Computed values

* freestanding polar orthorhombic (Pmn2_1) HfO₂ (010) slab with 5 cation layers, indices in the a, b, c = 3.4, 5.1, 3.8 Å setting, adsorbate-free: one-shot HSE06 on r2SCAN+rVV10 orbitals and geometries (remark: not checked against measurements) surface energy (mean of both faces) 1.4 J/m², energy relative to the bulk monoclinic (P21/c) phase 593.5 meV per cation, energy of the crystal that it was cut from relative to the bulk monoclinic (P21/c) phase 136.2 meV per cation
* freestanding Hf₀.₅Zr₀.₅O₂ membrane with (100) faces and 6 cation layers, derived from the monoclinic P21/c polymorph, alternating Hf/Zr atomic layers, clean surfaces: HSE06 on r2SCAN+rVV10 geometries (remark: not checked against measurements) surface energy (mean of both faces) 1.7 J/m², energy relative to the bulk monoclinic (P21/c) phase 489.4 meV per cation, magnitude of the difference between its faces' vacuum levels 0.00 eV
* a free-standing (100) film of 6 cation layers cut from polar orthorhombic (Pca21) ZrO2, polar axis c, with 2 × (O replaced by NH) on each face per 26 Å² cell: HSE06 on r2SCAN+rVV10 geometries (remark: not checked against measurements) surface energy (mean of both faces, relative to the crystal and free NH3 and H2O at 0 K) 2.7 J/m², energy relative to the bulk monoclinic (P21/c) phase and free NH3 and H2O at 0 K 777.8 meV per cation, energy of the crystal that it was cut from relative to the bulk monoclinic (P21/c) phase 62.7 meV per cation, energy change from the bare film (per O replaced by NH, taking up NH3 and giving off H2O, negative if favorable) 1.042 eV